Q: What does ωB97X-D3(BJ) give for the product complex (PC) of H2O(g) + SiF(OSiH3)3(g) → HF(g) + Si(OH)(OSiH3)3(g) (singlet; second reactant: a molecular model of a fluoride; surface modeled: silica)?
A: The entropy at 298 K and 1 bar relative to the separated reactants is -132.3 J/(mol K) and the total Hirshfeld charge on the first reactant's atoms is 0.09 e.

Q: What does ωB97X-D3(BJ) give for the product complex of the gas-phase ligand exchange TiI4 + Al(N(CH3)2)3 → Ti(N(CH3)2)I3 + Al(N(CH3)2)2I (spin singlet)?
A: The entropy at 298 K and 1 bar relative to the separated reactants is -212.2 J/(mol K), the Ti-N distance (additional bond between the two reactants) is 2.12 Å, the Ti-N Mayer bond order (additional bond between the two reactants) is 0.67 and the total Hirshfeld charge on the first reactant's atoms is -0.15 e.